rev-vdW-DF2 gives IrF5 adsorbed on Al/Ir-terminated IrAl(110) (remark: some starts fell apart, so it may be short-lived) a zero-point energy change on adsorption of 0.02 eV, a net Bader charge on the adsorbate of -2.15 e, a work function change on adsorption (one adsorbate per 1.02 nm²) of 1.42 eV and a highest harmonic wavenumber of the adsorbate of 538 cm-1.
rev-vdW-DF2 predicts that atomic I adsorbed on Al-terminated γ-TiAl(110) has a zero-point energy change on adsorption of 0.01 eV, a net Bader charge on the adsorbate of -0.71 e, a work function change on adsorption (one adsorbate per 1.37 nm²) of 0.19 eV and a highest harmonic wavenumber of the adsorbate of 100 cm-1.
rev-vdW-DF2 predicts that adsorbed CO on N/Ti-terminated TiN(100) has a zero-point energy change on adsorption of 0.06 eV, a net Bader charge on the adsorbate of -0.27 e, a work function change on adsorption (one adsorbate per 1.07 nm²) of 0.28 eV and a highest harmonic wavenumber of the adsorbate of 1961 cm-1.
rev-vdW-DF2 gives SiBr3Cl(ads) on Mo3Si(110) with Si termination a zero-point energy change on adsorption of 0.01 eV, a net Bader charge on the adsorbate of -0.03 e, a work function change on adsorption (one adsorbate per 1.35 nm²) of -0.43 eV and a highest harmonic wavenumber of the adsorbate of 553 cm-1.
rev-vdW-DF2 gives AlHBr2 adsorbed on the Mo (110) facet (remark: some starts fell apart, so it may be short-lived) a zero-point energy change on adsorption of 0.02 eV, a net Bader charge on the adsorbate of -0.32 e, a work function change on adsorption (one adsorbate per 1.12 nm²) of -0.02 eV and a highest harmonic wavenumber of the adsorbate of 1431 cm-1.
rev-vdW-DF2 gives CH2CCH2 adsorbed on the Ir (211) facet a zero-point energy change on adsorption of 0.09 eV, a net Bader charge on the adsorbate of -0.25 e, a work function change on adsorption (one adsorbate per 1.09 nm²) of -0.40 eV and a highest harmonic wavenumber of the adsorbate of 3079 cm-1.
rev-vdW-DF2 gives NiCp(NO) adsorbed on Ni-terminated δ-Ni2Si(100) (axes b < a < c) a zero-point energy change on adsorption of -0.05 eV, a net Bader charge on the adsorbate of -0.52 e, a work function change on adsorption (one adsorbate per 1.05 nm²) of -0.38 eV and a highest harmonic wavenumber of the adsorbate of 3103 cm-1.
rev-vdW-DF2 gives SiClI3 on CsCl-type RuSi(110) terminated by both Ru and Si (remark: some starts fell apart, so it may be short-lived) a zero-point energy change on adsorption of 0.01 eV, a net Bader charge on the adsorbate of 0.04 e, a work function change on adsorption (one adsorbate per 0.97 nm²) of -0.62 eV and a highest harmonic wavenumber of the adsorbate of 521 cm-1.
rev-vdW-DF2 gives Al(C2H5)2Cp adsorbed on Al/Sc-terminated Al3Sc(111) a zero-point energy change on adsorption of -0.07 eV, a work function change on adsorption (one adsorbate per 2.03 nm²) of -0.43 eV and a highest harmonic wavenumber of the adsorbate of 3119 cm-1.
rev-vdW-DF2 gives N2(ads) on Mo5Si3(110) with Si termination a zero-point energy change on adsorption of 0.06 eV, a net Bader charge on the adsorbate of -0.29 e, a work function change on adsorption (one adsorbate per 1.01 nm²) of 0.04 eV and a highest harmonic wavenumber of the adsorbate of 2114 cm-1.
rev-vdW-DF2 predicts that a cyclo[C(CH2)CHCHCHCH] adsorbate on PtSi(011) with Si termination (axes b < a < c) has a zero-point energy change on adsorption of 0.06 eV, a net Bader charge on the adsorbate of -1.06 e, a work function change on adsorption (one adsorbate per 1.58 nm²) of -0.34 eV and a highest harmonic wavenumber of the adsorbate of 3134 cm-1.
rev-vdW-DF2 predicts that HN(CH3)2 on Si-terminated MnP-type RhSi(011), axes b < a < c has a zero-point energy change on adsorption of 0.09 eV, a net Bader charge on the adsorbate of -0.01 e, a work function change on adsorption (one adsorbate per 1.58 nm²) of -0.87 eV and a highest harmonic wavenumber of the adsorbate of 3280 cm-1.
rev-vdW-DF2 gives HCN adsorbed on Si-terminated ZrSi2(021) (axes c < a < b) a zero-point energy change on adsorption of 0.07 eV, a net Bader charge on the adsorbate of -2.13 e, a work function change on adsorption (one adsorbate per 0.92 nm²) of -0.33 eV and a highest harmonic wavenumber of the adsorbate of 2975 cm-1.
rev-vdW-DF2 gives cod adsorbed on Ru(0001) (cod: 1,5-cyclooctadiene) a zero-point energy change on adsorption of -0.16 eV, a net Bader charge on the adsorbate of -0.56 e, a work function change on adsorption (one adsorbate per 1.02 nm²) of -1.40 eV and a highest harmonic wavenumber of the adsorbate of 2979 cm-1.
rev-vdW-DF2 gives CH3NH2(ads) on TiSi2(021) (C49 structure, Si termination, a < c < b) a zero-point energy change on adsorption of 0.08 eV, a net Bader charge on the adsorbate of 0.02 e, a work function change on adsorption (one adsorbate per 1.36 nm²) of -0.95 eV and a highest harmonic wavenumber of the adsorbate of 3376 cm-1.
rev-vdW-DF2 predicts that AlI(ads) on Al3Ta(110) with Al termination (remark: the surface itself rearranges; some starts fell apart, so it may be short-lived) has a zero-point energy change on adsorption of 0.04 eV, a work function change on adsorption (one adsorbate per 1.4 nm²) of 0.17 eV and a highest harmonic wavenumber of the adsorbate of 349 cm-1.